[r2SCAN meta-GGA] BaBi2V2O9 (Cmc21): net spin moment = 0.0 Bohr magnetons per atom
[RPBE] hexagonal Pd3Ni3GeSi2 (P-6, #174): density of states N(E) averaged over approximately E_F ± 0.2 eV = 0.245 states/eV per atom